Formula, Space group, System, Theory, Remark, Result
cadmium(II) oxide, "P3m1, No. 156", -, r2SCAN + SOC, "The undoped crystal's own electrons and holes change the coefficient by 10 μV/K or more up to 10¹⁹ per cm³ at 300 K, up to 10²⁰ at 600 K and up to 10²⁰ at 900 K, and the second set's often at heavier doping and lower temperature too. Those values, of which some even have their sign reversed, hang on the gap, and on giving electrons and holes the same relaxation time. r2SCAN usually makes a gap too narrow. HSE06 gives these bands a gap of 1.04 eV", thermoelectric power of the undoped crystal parallel to the c axis at 900 K -126 uV/K
CuMg14AlO16, "Pmmm, No. 47", -, r2SCAN + SOC, "The undoped crystal's own electrons and holes change the coefficient by 10 μV/K or more up to 10¹⁸ per cm³ at 900 K, and the second set's often at heavier doping and lower temperature too. Those values hang on the gap, and on giving electrons and holes the same relaxation time. r2SCAN usually makes a gap too narrow. HSE06 gives these bands a gap of 2.64 eV", relaxation-time-normalized electrical conductivity of the undoped crystal parallel to the a axis at 600 K 8.1e-05 ×10¹⁸ per Ω m s; relaxation-time-normalized electrical conductivity of the undoped crystal parallel to the b axis at 600 K 6.2e-05 ×10¹⁸ per Ω m s; ratio of c-axis electrical conductivity to relaxation time at 600 K without doping 5.8e-05 ×10¹⁸ per Ω m s
dimanganese nitride, "Cmcm, No. 63", -, r2SCAN meta-GGA, -, "intraband plasma frequency 0.80 eV; Fermi velocity vF (rms) 1.58 ×10⁵ m/s; interconnect figure of merit ρλ 143 ×10⁻¹⁶ Ω m²; ωp,min 0.76 eV; maximum Drude plasma frequency 0.82 eV; resistivity scaling figure of merit ρλ for the best axis 137 ×10⁻¹⁶ Ω m²"
GeSi2S6, "C2/c, No. 15", -, r2SCAN + SOC, -, intrinsic Seebeck coefficient at 900 K with DOS scattering -665 uV/K
Ca2CrAsO6, "P2_1/m, No. 11", -, r2SCAN + SOC, -, orbital moment per Cr atom for M ∥ [0.28 0 1] -0.025 μ_B; orbital moment per Cr atom for M ∥ [1 0 −0.27] -0.024 μ_B
TaAs(001) [I4_1md]/Ge4As2Te7(0001) [R-3m], -, -, r2SCAN+rVV10, this method failed a lab check: work of separation, interfacial work of separation 0.44 J m-2
KLiO, "Cmce, No. 64", hole transport, HSE06 + SOC, -, thermoelectric power at 600 K and a carrier density of 1e+18 cm⁻³ 865 uV/K; thermoelectric power at 600 K and a carrier density of 1e+19 cm⁻³ 666 uV/K; thermoelectric power at 600 K and a carrier density of 1e+20 cm⁻³ 468 uV/K; thermoelectric power at 600 K and a carrier density of 1e+21 cm⁻³ 268 uV/K
Mg5WIr6, "Immm, No. 71", -, r2SCAN meta-GGA, -, EFG asymmetry parameter η at the W site 0.23
CaBi2HfO6, "R3, No. 146", "substitutional Al impurity at the Hf site (AlHf), under the most favorable growth conditions for the defect", r2SCAN with HSE06 band edges, -, "formation energy (charge -1, Fermi level at VBM) 2.32 eV"
Sr2CrRuO6, "C2/m, No. 12", -, r2SCAN + SOC, -, Ru orbital moment for magnetization along the b axis -0.015 μ_B; orbital moment per Cr atom for M ∥ [1 0 0.91] -0.026 μ_B; orbital moment per Ru atom for M ∥ [1 0 0.91] -0.014 μ_B
Ba2TiSnO6, "Fm-3m, No. 225", "substitutional Nb impurity at the Ti site (NbTi), under the most favorable growth conditions for the defect", r2SCAN with HSE06 band edges, further charges may be stable, formation energy ΔEf with the Fermi level at the center of the bandgap -0.75 eV
Cu2CdGeTe2Se2, "Fmm2, No. 42", -, r2SCAN+rVV10, -, "Cu rms displacement from equilibrium along a, ⟨u_a²⟩^(1/2), at 298 K 0.135 Å; root mean square displacement (RMSD) of Cu along the crystallographic b axis at 298 K 0.138 Å; root-mean-square displacement of copper along the c axis at 298 K 0.142 Å; Cd rms displacement from equilibrium along a, ⟨u_a²⟩^(1/2), at 298 K 0.137 Å; root mean square displacement (RMSD) of Cd along the crystallographic b axis at 298 K 0.132 Å; root-mean-square displacement of cadmium along the c axis at 298 K 0.142 Å"